Simulation summary

GGA-PBE predicts that W2MoN3 [P-6m2] (uniaxial [1-100] strain of -2%) has a near-Fermi-level density of states (DOS, window half-width ≈ 0.2 eV) of 0.533 states/eV per atom, a strain energy of 6.934 meV atom⁻¹ and a uniaxial stress σ (positive in tension) of -11.23 GPa.

optB88-vdW predicts that CdZn5S3Se3 [P3m1] ([1-100], [11-20] shear strain component = +0.75%) has an electron band mass of 0.11 m₀.

GGA-PBE gives rhenium ditelluride (ReTe2) [Pa-3] ((110) plane strained biaxially by +0.8%) a near-Fermi-level density of states (DOS, window half-width ≈ 0.4 eV) of 0.926 states/eV per atom, a spin polarization around the Fermi energy of -35.32 %, a largest single-site spin moment (m_max) of 0.546 μ_B, a strain energy of 1.912 meV atom⁻¹ and an average in-plane stress (tensile positive) of 1.649 GPa.

GGA-PBE predicts that Li2BiCl5 [I4/m] has a V/N of 25.9 Å3/atom.

DFT-LDA gives ScPtCu4 [F-43m] a V/N of 12.8 Å3/atom.

GGA-PBE predicts that Ti3Mo3Al4 [Amm2] has a near-Fermi-level density of states (DOS, window half-width ≈ 0.2 eV) of 0.430 states/eV per atom.

DFT-LDA predicts that Zn3Ga2O6 [R3m] ([11-20], [1-100] shear strain component = +3%) has a harmonic mean of the directional hole effective masses of 0.871 m₀.

GGA-PBEsol predicts that TiWSn6 [C2/m] has a net magnetization of 0.04 μB/atom.